DFT results

According to DFT-r2SCAN, Ta3NbC [C2/m] has an imaginary part of the interband dielectric function at 0.5 eV of 46, an imaginary part of the interband dielectric function at 0.75 eV of 34, an imaginary part of the interband dielectric function at 1 eV of 33, an imaginary part of the interband dielectric function at 1.25 eV of 33, an imaginary part of the interband dielectric function at 1.5 eV of 30 and an imaginary part of the interband dielectric function at 2 eV of 22.
According to DFT-r2SCAN, the barium gold gallium germanide BaAu2GaGe [#129] has an imaginary part of the interband dielectric function at 3 eV of 9.0 and an imaginary part of the interband dielectric function at 5 eV of 5.9.
According to DFT-r2SCAN, the Sc-Pd-In compound Sc5PdIn4 [#123] has an imaginary part of the interband dielectric function at 0.5 eV of 43, an imaginary part of the interband dielectric function at 0.75 eV of 32, an imaginary part of the interband dielectric function at 1 eV of 26, an imaginary part of the interband dielectric function at 1.25 eV of 21, an imaginary part of the interband dielectric function at 1.5 eV of 16 and an imaginary part of the interband dielectric function at 2 eV of 15.
According to DFT-r2SCAN, the strontium indium germanide Sr3In8Ge3 [#71] has an imaginary part of the interband dielectric function at 0.5 eV of 96, an imaginary part of the interband dielectric function at 0.75 eV of 69, an imaginary part of the interband dielectric function at 1 eV of 49, an imaginary part of the interband dielectric function at 1.25 eV of 41, an imaginary part of the interband dielectric function at 1.5 eV of 33 and an imaginary part of the interband dielectric function at 2 eV of 26.
According to DFT-r2SCAN, the Pd-Ag-Au compound PdAg2Au [#123] has an imaginary part of the interband dielectric function at 3 eV of 11 and an imaginary part of the interband dielectric function at 5 eV of 4.4.
According to DFT-r2SCAN, La2YCu2Al7 [R-3m] has an imaginary part of the interband dielectric function at 0.5 eV of 48, an imaginary part of the interband dielectric function at 0.75 eV of 37, an imaginary part of the interband dielectric function at 1 eV of 41, an imaginary part of the interband dielectric function at 1.25 eV of 38, an imaginary part of the interband dielectric function at 1.5 eV of 34 and an imaginary part of the interband dielectric function at 2 eV of 33.
According to DFT-r2SCAN, Mo2IrB2 [Immm] has an imaginary part of the interband dielectric function at 0.5 eV of 58, an imaginary part of the interband dielectric function at 0.75 eV of 60, an imaginary part of the interband dielectric function at 1 eV of 45, an imaginary part of the interband dielectric function at 1.25 eV of 42, an imaginary part of the interband dielectric function at 1.5 eV of 40 and an imaginary part of the interband dielectric function at 2 eV of 27.
According to DFT-r2SCAN, the Ba-Al-Sn compound BaAlSn [#187] has an imaginary part of the interband dielectric function at 3 eV of 15 and an imaginary part of the interband dielectric function at 5 eV of 6.6.
According to DFT-r2SCAN, the lanthanum magnesium nickel arsenide La2MgNi3As4 [#115] has an imaginary part of the interband dielectric function at 0.5 eV of 46, an imaginary part of the interband dielectric function at 0.75 eV of 25, an imaginary part of the interband dielectric function at 1 eV of 19, an imaginary part of the interband dielectric function at 1.25 eV of 15, an imaginary part of the interband dielectric function at 1.5 eV of 17 and an imaginary part of the interband dielectric function at 2 eV of 16.
According to r2SCAN+rVV10, the Ba-Ag-Bi compound BaAgBi3 [#31] has an imaginary part of the interband dielectric function at 0.5 eV of 55, an imaginary part of the interband dielectric function at 0.75 eV of 40, an imaginary part of the interband dielectric function at 1 eV of 35, an imaginary part of the interband dielectric function at 1.25 eV of 31, an imaginary part of the interband dielectric function at 1.5 eV of 24 and an imaginary part of the interband dielectric function at 2 eV of 18.
At the DFT-r2SCAN level, the Hf-Mo-Ag compound Hf3Mo2Ag [#123] shows an imaginary part of the interband dielectric function at 0.5 eV of 98, an imaginary part of the interband dielectric function at 0.75 eV of 65, an imaginary part of the interband dielectric function at 1 eV of 42, an imaginary part of the interband dielectric function at 1.25 eV of 31, an imaginary part of the interband dielectric function at 1.5 eV of 22 and an imaginary part of the interband dielectric function at 2 eV of 12.
According to DFT-r2SCAN, the Y-Mg-Pd compound Y3Mg2Pd3 [#193] has an imaginary part of the interband dielectric function at 3 eV of 9.4 and an imaginary part of the interband dielectric function at 5 eV of 5.4.
At the DFT-r2SCAN level, the Ca-Cu-Zn compound CaCu8Zn3 [#156] shows an imaginary part of the interband dielectric function at 3 eV of 9.0 and an imaginary part of the interband dielectric function at 5 eV of 5.0.
According to DFT-r2SCAN, Ge3Pd4SiSr2 [#115] has an imaginary part of the interband dielectric function at 3 eV of 4.3 and an imaginary part of the interband dielectric function at 5 eV of 6.6.
According to DFT-r2SCAN, the scandium cobalt germanide ScCo4Ge6 [#121] has an imaginary part of the interband dielectric function at 0.5 eV of 34, an imaginary part of the interband dielectric function at 0.75 eV of 22, an imaginary part of the interband dielectric function at 1 eV of 9.2, an imaginary part of the interband dielectric function at 1.25 eV of 9.6, an imaginary part of the interband dielectric function at 1.5 eV of 15 and an imaginary part of the interband dielectric function at 2 eV of 20.
According to DFT-r2SCAN, TiRh5Si [P4/mmm] has an imaginary part of the interband dielectric function at 3 eV of 26 and an imaginary part of the interband dielectric function at 5 eV of 7.3.
At the DFT-r2SCAN level, the La-Ru-Sn compound LaRu2Sn2 [#139] shows an imaginary part of the interband dielectric function at 3 eV of 9.2 and an imaginary part of the interband dielectric function at 5 eV of 6.7.
According to DFT-r2SCAN, Zr2AgIn2 [C2/m] has an imaginary part of the interband dielectric function at 3 eV of 17 and an imaginary part of the interband dielectric function at 5 eV of 8.9.
At the DFT-r2SCAN level, the Y-Mg-Au compound YMg9Au3 [#12] shows an imaginary part of the interband dielectric function at 3 eV of 8.8 and an imaginary part of the interband dielectric function at 5 eV of 3.1.
According to DFT-r2SCAN, the lanthanum rhodium silicide La4RhSi [#15] has an imaginary part of the interband dielectric function at 3 eV of 13 and an imaginary part of the interband dielectric function at 5 eV of 6.9.
At the DFT-r2SCAN level, the scandium niobium carbide Sc2Nb2C3 [#12] shows an imaginary part of the interband dielectric function at 0.5 eV of 42, an imaginary part of the interband dielectric function at 0.75 eV of 29, an imaginary part of the interband dielectric function at 1 eV of 21, an imaginary part of the interband dielectric function at 1.25 eV of 15, an imaginary part of the interband dielectric function at 1.5 eV of 15 and an imaginary part of the interband dielectric function at 2 eV of 11.
At the DFT-r2SCAN level, the Mg-Ir-Sn compound Mg2Ir3Sn [#65] shows an imaginary part of the interband dielectric function at 3 eV of 13 and an imaginary part of the interband dielectric function at 5 eV of 7.2.
According to DFT-r2SCAN, Ag3F3I [#12] has an imaginary part of the interband dielectric function at 3 eV of 0.50 and an imaginary part of the interband dielectric function at 5 eV of 2.3.
At the DFT-r2SCAN level, the Mg-Zr-Rh-Pt compound MgZrRhPt [#216] shows an imaginary part of the interband dielectric function at 0.5 eV of 35, an imaginary part of the interband dielectric function at 0.75 eV of 41, an imaginary part of the interband dielectric function at 1 eV of 20, an imaginary part of the interband dielectric function at 1.25 eV of 12, an imaginary part of the interband dielectric function at 1.5 eV of 9.8 and an imaginary part of the interband dielectric function at 2 eV of 9.1.